Simulation summary

| crystal | space group | case | lab value | method | result |
|---|---|---|---|---|---|
| tetragonal MnFe2Ni9 | P4/mmm, #123 | gold on the nickel site (site 2 of 4), 11.1% Au-doped | - | PBEsol | a-axis length 3.599 Å; c-axis length 10.48 Å; average distance from the dopant site to its 12 nearest neighbors 2.595 Å; relative variation of the volume per atom 5.828 % |
| anatase-type SnO2 | I41/amd | Ti substituting for Sn, 1 in 10 | - | LDA | a-axis length 3.947 Å; c-axis length 10.21 Å; average distance from the dopant site to its 6 nearest neighbors 1.963 Å; relative variation of the volume per atom -1.560 % |
| trigonal WMoS3Se | P3m1, #156 | nitrogen on the sulfur site (site 5 of 6), site fraction 1/18 | - | PBE+D3(BJ) | a-axis length 3.175 Å; c-axis length 24.44 Å; average distance from the dopant site to its 3 nearest neighbors 2.022 Å; relative variation of the volume per atom -0.915 % |
| tetragonal Cs2SnBr2I4 | I4/mmm, #139 | chlorine on the bromine site, site fraction 1/8 | - | PBE | a-axis length 8.370 Å; c-axis length 11.75 Å; mean separation between the doped site and its nearest neighbour (NN) 2.505 Å; relative variation of the volume per atom -0.353 % |
| tetragonal CuScSe2 | I-42d, #122 | cadmium on the scandium site, 12.5% Cd-doped | - | r2SCAN | a-axis length 5.739 Å; c-axis length 11.82 Å; average distance from the dopant site to its 4 nearest neighbors 2.646 Å; relative variation of the volume per atom 0.266 % |
| monoclinic Ti3PdSi4 | Pm, #6 | bismuth on the silicon site (site 4 of 4), 25% Bi-doped | - | r2SCAN | a-axis length 5.284 Å; b-axis length 3.687 Å; c-axis length 7.046 Å; average distance from the dopant site to its 9 nearest neighbors 2.936 Å; relative variation of the volume per atom 14.09 % |
| Na4Li2MnCl8 | I4/mmm | S substituting for Cl (next to 2 Li and 4 Na), 1 in 16 | - | PBE | a-axis length 7.860 Å; c-axis length 11.08 Å; average distance from the dopant site to its 6 nearest neighbors 2.653 Å; relative variation of the volume per atom 0.948 % |
| orthorhombic Pb3Hf3N8 | Imm2, #44 | carbon on the nitrogen site (site 4 of 4), site fraction 1/16 | - | PBE | a-axis length 6.625 Å; b-axis length 6.588 Å; c-axis length 9.568 Å; average distance from the dopant site to its 4 nearest neighbors 2.327 Å; relative variation of the volume per atom 1.053 % |
| tetragonal TiWPd2Si4 | P4/mmm, #123 | cadmium on the palladium site (14-fold site), site fraction 1/8 | - | PBEsol | a-axis length 4.139 Å; c-axis length 6.564 Å; average distance from the dopant site to its 14 nearest neighbors 2.887 Å; relative variation of the volume per atom 1.710 % |
| rhombohedral Ru5Ir | R32, #155 | copper on the iridium site, site fraction 1/4 | - | r2SCAN | a-axis length 4.690 Å; c-axis length 12.84 Å; average distance from the dopant site to its 12 nearest neighbors 2.675 Å; relative variation of the volume per atom -0.580 % |
| rhombohedral Zr4C3N | R-3m, #166 | boron on the carbon site (site 1 of 2), 16.7% B-doped | - | PBE | a-axis length 3.320 Å; c-axis length 32.76 Å; average distance from the dopant site to its 6 nearest neighbors 2.414 Å; relative variation of the volume per atom 1.315 % |
| zinc-blende boron phosphide | F-43m, #216 | - | a = 4.538 Å | PBEsol | a-axis length 4.523 Å |
| monoclinic InGaAl2O6 | Cm, #8 | - | - | LDA | a-axis length 11.36 Å; b-axis length 2.984 Å; c-axis length 6.178 Å |
| CsCl-type ruthenium aluminide | - | silicon on the aluminum site, site fraction 1/16 | - | LDA | a-axis length 2.953 Å; average distance from the dopant site to its 8 nearest neighbors 2.508 Å; relative variation of the volume per atom -0.507 % |
| ZnS | P3m1 | As substituting for S, 1 in 18 | - | PBE | a-axis length 3.848 Å; c-axis length 6.356 Å; average distance from the dopant site to its 4 nearest neighbors 2.422 Å; relative variation of the volume per atom 0.876 % |
| hexagonal TaMoSe4 | P-6m2, #187 | - | - | PBE+D3(BJ) | a-axis length 3.354 Å; c-axis length 12.66 Å |